InGa₃Se₂S₂ [P3m1], Va_{Se}⁰ defect (site 2 of 2), cell size N_atoms = 32 / HSEsol / calculated widest gap near the Fermi level 0.869 eV / calculated gap between filled and empty levels 0.869 eV
In2GaAlO6 [R3], neutral Ga-on-Al antisite, 40-atom cell / HSE06@PBE / calculated widest gap near the Fermi level 3.483 eV / calculated gap between filled and empty levels 3.483 eV
4H-SiC, Al_{Si} defect (site 1 of 2), site fraction 1/16 / RPBE / calculated widest gap near the Fermi level 2.057 eV / calculated gap between filled and empty levels 0.000 eV; vs measured: undoped SiC (4H, P63mc): band gap = 3.1 eV (298 K)
SnSi₂GeO₈ [P1], Va_{O}⁰ defect (site 6 of 8), cell size N_atoms = 24 / HSE06@PBE / calculated widest gap near the Fermi level 4.837 eV / calculated gap between filled and empty levels 4.837 eV